When titanium-doped SnO<sub>2</sub> (space group P42/mnm) with 4.17% of the tin substituted (1.1×10²¹ dopant atoms/cm³) (periodically repeated neutral dopants, lattice constants fixed at the undoped r2SCAN values, no SOC) is calculated with HSE06 on r²SCAN geometries (remark: not checked against measurements), the mean energy of the lowest Ti d level in the conduction band (above the valence band edge) is 4.27 eV, the bottom of the lowest Ti d level in the conduction band (above the valence band edge) is 4.23 eV, the top of the lowest Ti d level in the conduction band (above the valence band edge) is 4.30 eV, the filling of the lowest Ti d level in the conduction band is 0.0 % and the share on Ti of the lowest Ti d level in the conduction band is 74 %.
When SnO2 (P42/mnm) with Ti on 6.25% of the Sn sites (1.7×10²¹ cm⁻³) (periodic array of neutral dopants, at the undoped r2SCAN lattice, no spin-orbit coupling) is calculated with r2SCAN (remark: not checked against measurements), the mean energy of the lowest Ti d level in the conduction band (above the valence band edge) is 2.88 eV, the bottom of the lowest Ti d level in the conduction band (above the valence band edge) is 2.81 eV, the top of the lowest Ti d level in the conduction band (above the valence band edge) is 2.92 eV, the filling of the lowest Ti d level in the conduction band is 0.0 % and the share on Ti of the lowest Ti d level in the conduction band is 79 %.